We ran DFT-PBEsol on stannite Cu2CdSnS4 [I-42m] (remark: without LO-TO splitting) and found that its highest zone-center phonon is 338 cm-1.

We ran DFT-PBEsol on Cu3SbTe4 [I-42m, tetragonal] (remark: without LO-TO splitting) and found that its highest zone-center phonon is 187 cm-1.